Compound, Space group, Case, Method, Remark, Result
RhAl, "Pm-3m, cubic", "Zn dissolved, chemical potentials bounded by the elemental phases or spontaneous vacancy formation, competing compounds not considered", PBEsol on r²SCAN geometries, the same calculation in r2SCAN missed its lab check; this route is in doubt, "equilibrium Ea for Rh-vacancy-assisted diffusion from the ground-state site, Rh-rich 9.31 eV; Q (V_Rh mechanism, equilibrium, Al-rich, from the most stable site) 3.50 eV"
Mo, Im-3m, "cleavage through a sheet of S on Mo sites in the (100) plane, 2.52 S per nm² or 1 per 4 primitive cells of the plane, neutral cell, cut between atomic planes 1.58 Å apart, with S in the crystal before cleaving", DFT (r2SCAN), r2SCAN probably overstates the clean faces' magnetism, q_Bader(S) -1.01 e; closest S-Mo contact 2.461 Å; out-of-plane expansion at the sheet 0.00 Å
amorphous Ga-Zn oxide (Ga:Zn = 2:1), -, "Ga atom (bonded to 4 O; 3.81 Å from the defect) at an O vacancy holding one H (charge +1; as H on metal; the missing O was bonded to 2 Ga and 1 Zn; nearest metals Ga at 1.8 Å, Zn at 2.1 Å, Ga at 2.7 Å, Ga at 3.6 Å and Ga at 3.6 Å)", DFT (r2SCAN), "not checked against measurements; a learned potential made the glass; without the cell's charged background, about 0.2 eV higher per unit of positive charge; with the core hole its sign may differ", "Ga 1s binding energy shift in the initial-state approximation, relative to the Ga mean in the pristine film -0.23 eV; Ga 1s BE shift (initial state only, same atom, defective minus pristine) 0.12 eV"
"α-cristobalite SiO2(101) with 4.9 F per nm², then modified (added HF: 4.9 per nm²)", -, "recoil ejection of H from the surface, kick along the outward normal to the H atom and not to its ligands, which has 1 H-F bond to the surface or its ligands and lies 1.16 Å below the highest atom, 1.63 nm² cell at 0 K, one trajectory after a recoil of 7.445 eV, the departing fragment being the kicked atoms with any ligands that hung on them, less any that have broken away", r²SCAN molecular dynamics, -, magnetic moment within the departing fragment's atomic spheres at 28.71 fs 0.27 μB
wurtzite AlN, "P63mc, hexagonal", "Zn at the Al position neighboring Ga at the Al position, charge +1, spin 1, about Cs symmetry, nucleus: Zn with 4 N at 1.92 to 2.15 Å, part of the defect, 2.15 Å from the atom with the most spin", r²SCAN on HSE06 geometries, -, quadrupole coupling constant of ⁶⁷Zn -38.4 MHz; integrated spin magnetization in the atom's Voronoi volume 0.111 electrons
bare TiN(100) surface, -, "reaction W(CO)6 → W(CO)5* + CO* (dissociative adsorption), surface supercell of 1.16 nm²", r²SCAN+rVV10, this method missed its lab check on barriers; a higher saddle may lie on the way; its electronic state is in doubt; the saddle covers only a later part of the step; the saddle covers only part of the step; the saddle may be that of another motion, backward reaction barrier 0.66 eV
amorphous ternary oxide containing indium and gallium in a mole ratio of 2 to 1, -, "O atom (bonded to 2 In and 2 Ga; 3.57 Å from the defect) at an O vacancy (charge +2; the missing O was bonded to 2 In and 1 Ga; nearest metals Ga at 2.0 Å, In at 2.2 Å, In at 2.6 Å, In at 3.0 Å and Ga at 3.4 Å)", DFT (r2SCAN), "not checked against measurements; a learned potential made the glass; without the cell's charged background, about 0.2 eV higher per unit of positive charge; with the core hole its sign may differ", "O 1s binding energy shift in the initial-state approximation, relative to the O mean in the pristine film 0.46 eV; O 1s BE shift (initial state only, same atom, defective minus pristine) 0.32 eV"
Ni(acac)2 adsorbed on Ni/Si-terminated NiSi(111) precovered with 5.2 Cl per nm², -, "1.54 nm² cell, acac: acetylacetonate", r²SCAN+rVV10//rev-vdW-DF2, "the same calculation in rev-vdW-DF2 missed its lab check on clean surfaces; the layer rearranges into a higher form than its reference, and a lower one may exist; the search may have missed a lower arrangement of the layer", ΔE_ads (negative for stable adsorption) -1.59 eV; coverage-induced change in adsorption energy from the clean surface (positive if weaker) 1.27 eV